DFT results

r²SCAN predicts that ScHfInAl in P4mm has a J_s of 0.081 T and a P(E_F) of 28 %.

r2SCAN+U predicts that MgTi2(PO4)3 in R-3c has a J_s of 0.053 T.

r2SCAN+rVV10 predicts that Rb3Sc2UTe6 in C2/m has a J_s of 0.082 T.

r2SCAN+U gives Mn2Nb3VO12 in Pc a J_s of 0.28 T.

r2SCAN+rVV10 predicts that Na2NbI6 in R-3 has a J_s of 0.035 T.

r2SCAN+rVV10 gives Tl4UTe5 in I4/m a J_s of 0.059 T and a P(E_F) of 28 %.

r²SCAN predicts that CrNi6Rh in P-6m2 has a J_s of 1.11 T and a P(E_F) of -22 %.

r²SCAN gives Rb2Ca2NpO6 in C2/m a J_s of 0.058 T.